Calculated properties

Crystal, Case, Theory, Remark, Result
ZrO2 in the tetragonal P42/nmc phase, "on a (001) polar-phase template at -2% epitaxial strain, each phase in its own minimum-energy orientation", r2SCAN+rVV10, -, cell volume per cation 32.80 Å^3; mean in-plane stress (tensile positive) -7.9 GPa
a-InGaZnO4 (cooling rate 270 K/ps), "Zn atom (bonded to 4 O; 3.73 Å from the defect) at an O vacancy holding two H (charge 0; as two H on metals; the missing O was bonded to 2 Ga and 1 Zn; nearest metals Zn at 1.8 Å, Ga at 2.0 Å, Ga at 2.2 Å, In at 3.6 Å and Zn at 3.7 Å)", LAK on r2SCAN geometries, such values missed their lab check; a learned potential made the glass; includes a lasting rearrangement of the glass, ⁶⁷Zn quadrupole coupling constant (C_Q) 28.8 MHz
P21/c ZrO2 with 6.25% of the cations replaced by Lu and 6.25% by Nb, "fully relaxed, single Zr28Lu2Nb2O64 SQS", DFT (LDA), not checked against measurements, computed E_gap (counting any defect levels) 3.10 eV
insertion channel of the gas-phase SiCl2 + MoO2I2 reaction leading to MoO2(SiCl2I)I, -, ωB97X-D3(BJ), -, "singlet TS entropy with respect to the isolated reactants (step 2 of 2, 298 K, 1 bar) -187.7 J/(mol K); zero-point energy contribution to the transition-state enthalpy relative to the separated reactants (singlet pathway, step 2 of 2) 4.5 kJ/mol"
"TiCl4-adsorbed hydroxylated bixbyite Y2O3 (111) surface, 3.1 bridging OH groups/nm²", "intact molecule, surface coverage 0.52 nm^-2", RPBE-D3//r2SCAN+rVV10, "not checked against measurements; at best metastable, as a reacted form is lower in r2SCAN+rVV10", adsorption energy (negative if bound) -2.83 eV
formation of cyclo[C(CCH)CHCH(O)CHCH]* and H* from cyclo[C(CCH2)CHCH(O)CHCH]* on the Ru(10-11) facet, -, r2SCAN+rVV10//rev-vdW-DF2, the same calculation in rev-vdW-DF2 missed its lab check, activation barrier relative to the adsorbed reactant 0.44 eV
antipolar orthorhombic (Pbca) ZrO2 with Sn on 6.25% of the cation sites and uncompensated vacancies on 3.12% of the O sites, "stress-free, one quasi-random Zr30Sn2O62 cell", DFT (LDA), not checked against measurements, ΔE vs. Pca2_1 -9.9 meV per formula unit
"indium-doped AlN, hexagonal BN-like polymorph with planarity enforced, 50% cation-site doping", "fully relaxed, single Al24In24N48 SQS", DFT-PBEsol, not checked against measurements, unit-cell edge length a 3.506 Å; unit-cell parameter c 4.619 Å
amorphous Al2O3 film surface with an areal OH density of 7.2/nm², "reaction Mo(CO)6 → Mo(CO)5* + CO at a full inhibitor layer of ethanol (bound by EtOH + OH* → C2H5O* + H2O; 5.4 per nm²), less one molecule per cell,, at a gas pressure of 10 Pa, in a 1.11 nm² simulation cell", transition-state theory on optB88-vdW//r2SCAN+rVV10, not checked against measurements; an unconfirmed saddle; one patch of a glass that a learned potential made; the separated products may be too high; the slab has a lower form; with estimated vibrations, "log10 of the net turnover frequency in s⁻¹ at 150 °C, neglecting competing reactions -27.8; log10 of the net turnover frequency in s⁻¹ at 250 °C, neglecting competing reactions -22.5; log10 of the net turnover frequency in s⁻¹ at 350 °C, neglecting competing reactions -18.9"
"surface reaction CH3CNHCH3_ads → CH3CNHCH2_ads + H_ads on NiSi(111), Ni/Si termination", -, rev-vdW-DF2, not checked against measurements, ΔrE for separately adsorbed species 0.07 eV
AlMe2Cl adsorbed on bare Co(0001), "coverage 1.19 per nm², intact", r2SCAN+rVV10, "this method missed its lab check; partly dissociated, with a bond stretched by over 18%; at best metastable, as a reacted form is lower in r2SCAN+rVV10", adsorption energy relative to ½ [AlMe2Cl]2 -1.04 eV
an O vacancy with added 2 H near the interface of amorphous SiO2 on amorphous InGaZnO4 (model 2), 5.7 Å into the amorphous SiO2 from interface 1, TASK, one site in one model; one charge is only metastable; the passivant doesn't stay bonded at the defect; the same calculation in HSE06 missed its lab check, +2/0 trap level above the valence band edge of amorphous InGaZnO4 -0.01 eV